DFT results

Within r2SCAN+rVV10 with dielectric-dependent hybrid r2SCAN band edges, a cubic CdS (110)/CdSnP2 (110) stack (remark: not checked against measurements) is found to have a barrier height for holes going from CdS to CdSnP2 of -1.22 eV and a barrier height for electrons going from CdSnP2 to CdS of 0.09 eV.
Within r2SCAN+rVV10 with HSE06 band edges, a MoSe2 (0001)/GaAs (110) stack is found to have a barrier height for holes going from MoSe2 to GaAs of -0.07 eV and a barrier height for electrons going from GaAs to MoSe2 of 0.02 eV.
Within r2SCAN+rVV10 with HSE06 band edges, an AgInTe2 (110)/ZnSnSb2 (110) stack (remark: not checked against measurements) is found to have a barrier height for holes going from AgInTe2 to ZnSnSb2 of -0.52 eV and a barrier height for electrons going from ZnSnSb2 to AgInTe2 of -0.09 eV.
Within r2SCAN+rVV10 with HSE06 band edges, an AlGaAs2 (112) [zincblende (110)]/LaLuO3 (100) stack is found to have a barrier height for holes going from AlGaAs2 to LaLuO3 of 2.68 eV and a barrier height for electrons going from LaLuO3 to AlGaAs2 of -2.13 eV.
Within r2SCAN+rVV10 with HSE06 band edges, a TlI (010)/CaZn2As2 (0001) stack is found to have a barrier height for holes going from TlI to CaZn2As2 of -1.39 eV.
a SrCaSi (001)/rhombohedral MoS2 (0001) stack was studied in r2SCAN+rVV10 with HSE06 band edges, where its barrier height for holes going from SrCaSi to MoS2 equals 0.82 eV and its barrier height for electrons going from MoS2 to SrCaSi equals 0.25 eV.
Within r2SCAN+rVV10 with dielectric-dependent hybrid r2SCAN band edges, a CuInS2 (110)/InGaP2 (100) [zincblende (110)] stack (remark: not checked against measurements) is found to have a barrier height for holes going from CuInS2 to InGaP2 of 0.05 eV and a barrier height for electrons going from InGaP2 to CuInS2 of -0.69 eV.
Within r2SCAN+rVV10 with HSE06 band edges, an AlInP2 (001) [zincblende (100)]/BeTe (100) stack, lattice match 2 (remark: not checked against measurements) is found to have a barrier height for holes going from AlInP2 to BeTe of -0.79 eV and a barrier height for electrons going from BeTe to AlInP2 of -0.98 eV.